Within optB88-vdW//rev-vdW-DF2, ScCl (R-3m) (remark: not checked against measurements; open d shells are described poorly without a U) is found to have a ΔE_f of -1.64 eV/atom.
the gas-phase oxidative addition PtCl2(CO)2 + SiH2Cl2 → PtH(SiHCl2)Cl2(CO)2 was studied in transition-state theory with Eckart tunneling on ωB97M-V//ωB97X-D3(BJ) (remark: this method missed its lab check on rates; may be far slower at low pressure), where its base-10 logarithm of the limiting high-pressure rate constant k_∞ in cm³ molecule⁻¹ s⁻¹ at 100 °C equals -27.0, its base-10 logarithm of the limiting high-pressure rate constant k_∞ in cm³ molecule⁻¹ s⁻¹ at 200 °C equals -24.4, its base-10 logarithm of the limiting high-pressure rate constant k_∞ in cm³ molecule⁻¹ s⁻¹ at 300 °C equals -22.7 and its base-10 logarithm of the limiting high-pressure rate constant k_∞ in cm³ molecule⁻¹ s⁻¹ at 400 °C equals -21.5.
Within LAK + Boltzmann transport with a constant mean free path, Cd3Y (Fm-3m, No. 225) (at the r2SCAN equilibrium geometry) (remark: not checked against measurements) is found to have an orbital MR (B ⊥ I, Bλ = 100 T nm, three-axis average) of 0.30 %, an orbital MR (B ⊥ I, Bλ = 1000 T nm, three-axis average) of 12 %, an ordinary (orbital) longitudinal magnetoresistance averaged over three axes at a field–mean-free-path product of 100 T nm of 0.37 % and an ordinary (orbital) longitudinal magnetoresistance averaged over three axes at a field–mean-free-path product of 1000 T nm of 13 %.
Within HSE06, GaN (wurtzite), Ca content 16.7% and Zr content 16.7% of cation sites (fully relaxed, single Ga32Ca8Zr8N48 SQS) (remark: this method missed its lab check) is found to have a calculated bandgap energy (counting any defect levels) of 2.50 eV.
the GaClI⁻ + Cl dissociation channel of isolated GaCl2I⁻ was studied in ωB97M-V//ωB97X-D3(BJ) (remark: not checked against measurements), where its D(0 K) equals 2.87 eV.
The initial uptake of (ethylcyclopentadienyl)(pyrrolyl)ruthenium after the inhibitor (dimethylamino)trimethylsilane (100 Pa; a full layer wherever it stays) on bare Ru(0001) versus methylated amorphous SiO2 (a model of SiOCH), with 2.8 Si-CH3 and 1.4 OH per nm² (precursor at 10 Pa) was studied in transition-state theory on rev-vdW-DF2//r2SCAN+rVV10 (no better than guessing on published processes) (remark: this method missed its lab check on sticking probabilities; first steps on ideal surfaces, not a film's selectivity; one patch of a glass that a learned potential made; the limits are for a further step that takes 1 s or no time; the slab may have a lower form; this approach missed its lab check on selectivity; uptake on Ru(0001) is rough; uptake on SiOCH is rough), where its lower limit of log_10[R_uptake(Ru(0001))/R_uptake(SiOCH)] at 150 °C equals 10.3, its lower limit of log_10[R_uptake(Ru(0001))/R_uptake(SiOCH)] at 250 °C equals 7.3, its lower limit of log_10[R_uptake(Ru(0001))/R_uptake(SiOCH)] at 350 °C equals 5.3, its upper bound on log10 of the uptake-rate ratio, Ru(0001) to SiOCH, at 150 °C equals 13.9, its upper bound on log10 of the uptake-rate ratio, Ru(0001) to SiOCH, at 250 °C equals 10.2 and its upper bound on log10 of the uptake-rate ratio, Ru(0001) to SiOCH, at 350 °C equals 7.8.
the aqueous-phase conversion of [Bi(H2O)8]³⁺ to [Bi(C2H3O2)(H2O)6]²⁺ by uptake of C2H3O2⁻ and loss of 2 H2O (ligand, in any protonation state: acetate) was studied in LC-ωPBE-D3(BJ)/SMD//B3LYP-D4 with no outer waters (remark: the same calculation in ωB97M-V/SMD missed its lab check; the method's mean absolute error on like measurements is 8.8 log units), where its base-10 logarithm of the binding constant K at 25 °C equals 12.4.
Interstitial B in diamond cubic Si (Fd-3m) (in its lowest form at each charge) was studied in HSE06, where its ΔE^f (q = -1, E_F = E_v, hydrostatic, ΔV/V_0 = -1.5%) equals 8 meV, its ΔE^f (q = -1, E_F = E_v, hydrostatic, ΔV/V_0 = +1.5%) equals -11 meV, its formation energy relative to the unstrained crystal at -2% biaxial strain in the (001) plane, most stable orientation, defect charge -1, Fermi energy at the valence band edge equals -165 meV, its formation energy relative to the unstrained crystal at +2% biaxial strain in the (001) plane, most stable orientation, defect charge -1, Fermi energy at the valence band edge equals -270 meV, its strain-induced shift in formation energy for the lowest-energy defect orientation, uniaxial stress along [110], -1% strain, q = -1, E_F = E_VBM equals -153 meV and its strain-induced shift in formation energy for the lowest-energy defect orientation, uniaxial stress along [110], +1% strain, q = -1, E_F = E_VBM equals -153 meV.